First-principles data

HSE06 on r2SCAN+rVV10 geometries predicts that halite-type AlN with indium replacing 4.17% of the host cations (zero external stress, random alloy modelled by one Al46In2N48 SQS) (remark: this method missed its lab check) has a theoretical band gap (counting any defect levels) of 5.79 eV.

HSE06 on r2SCAN+rVV10 geometries gives polar orthorhombic HfO2 with Ce substituting for 6.25% of the cations ((111)-oriented film at +1% biaxial strain, single Hf30Ce2O64 special quasirandom structure, lowest unconstrained polarization-switching path found for 32 formula units) a theoretical band gap (at the transition state) of 3.67 eV.

HSE06 on r2SCAN+rVV10 geometries predicts that a rutile TiO2/HfO2 (101) superlattice (2 + 1 cation planes per period, cell relaxed to zero stress, P21/c) (remark: not checked against measurements; the rutile cell can't hold a distortion that may lower it) has a theoretical band gap of 3.71 eV.

optB86b-vdW predicts that an AbA BcB-stacked MoS2 bilayer at 0° twist (biaxial strain ε = +1%, site order: bottom to top, uppercase = anion) (remark: not checked against measurements) has a theoretical band gap of 1.06 eV.

r2SCAN+rVV10 predicts that rutile TiO2 with 1 Al for Ti and 1 F for O in 8 formula units (lowest arrangement found, (101) film clamped to the lattice of SnO2, space group P1) (remark: not checked against measurements; for one orientation of the dopants) has a theoretical band gap of 2.62 eV.

LDA predicts that Ca/Ta co-doped zinc-blende AlN (16.7% Ca and 8.33% Ta, as fractions of cation sites) (zero external stress, random alloy modelled by one Al36Ca8Ta4N48 SQS) (remark: the same calculation in HSE06 missed its lab check) has a theoretical band gap (counting any defect levels) of 0.67 eV.

HSE06 on r2SCAN+rVV10 geometries predicts that wurtzite AlN with B on 8.33% of the cation sites ((0001) film at -1% biaxial strain, one quasi-random Al44B4N48 cell, lowest unconstrained path found for polarization reversal in 48 formula units) has a theoretical band gap (at the transition state) of 5.43 eV.

r2SCAN+rVV10 gives antipolar orthorhombic (Pbca) ZrO2 with Y on 12.5% of the cation sites, Si on 6.25% of the cation sites and compensating vacancies on 3.12% of the O sites (stress-free, one quasi-random Zr26Y4Si2O62 cell) (remark: not checked against measurements) a theoretical band gap (counting any defect levels) of 4.16 eV.

HSE06 on r2SCAN+rVV10 geometries predicts that perovskite SrTiO3 with 1 Ti replaced by Mg and 2 Sr by La in a supercell of 8 formula units (minimum-energy configuration among those examined, symmetry P1, at zero applied stress) (remark: not checked against measurements) has a theoretical band gap of 3.64 eV.

DD-PBE0 on r2SCAN+rVV10 geometries gives anatase TiO2 with 1 Sr for Ti and 2 F for O in 16 formula units (lowest arrangement found, stress-free, space group P-4m2) (remark: not checked against measurements) a theoretical band gap of 3.64 eV.

HSE06 on r2SCAN+rVV10 geometries predicts that Hf0.5Zr0.5O2 in the monoclinic P21/c phase (zero external stress, random alloy modelled by one Hf16Zr16O64 SQS) has a theoretical band gap of 5.39 eV.

HSE06 on r2SCAN+rVV10 geometries gives polar orthorhombic Hf0.5Zr0.5O2 with Sn substituting for 6.25% of the cations ((111) thin film under 0% biaxial strain, one quasirandom Hf15Zr15Sn2O64 supercell) (remark: not checked against measurements) a theoretical band gap (counting any defect levels) of 5.42 eV.

HSE06 on r2SCAN+rVV10 geometries predicts that the 180° domain wall on (11-20) in wurtzite LiI (the armchair inversion boundary, at -3% biaxial strain across the polar axis) (remark: not checked against measurements; small changes of the gap are unreliable) has a theoretical band gap (of a single domain, on the supercell's k-mesh) of 5.39 eV, a theoretical band gap (with the walls, on the supercell's k-mesh) of 5.39 eV, a valence band edge relative to a single domain's of 0.01 eV and a conduction band edge relative to a single domain's of 0.02 eV.

PBEsol predicts that polar orthorhombic (Pca21) Hf0.5Zr0.5O2 with B on 6.25% of the cation sites and compensating vacancies on 1.56% of the O sites (stress-free, one quasi-random Hf15Zr15B2O63 cell) (remark: not checked against measurements) has a theoretical band gap (counting any defect levels) of 3.73 eV.

DD-PBE0 on r2SCAN+rVV10 geometries gives TiO2 anatase ((001) epitaxial film at a biaxial misfit strain of +2%, I41/amd phase) (remark: not checked against measurements) a theoretical band gap of 3.29 eV.

HSE06 predicts that monoclinic (P21/c) ZrO2 with La on 12.5% and Ti on 6.25% of cation sites and compensating vacancies on 3.12% of O sites (zero external stress, random alloy modelled by one Zr26La4Ti2O62 SQS) (remark: not checked against measurements) has a theoretical band gap (counting any defect levels) of 4.72 eV.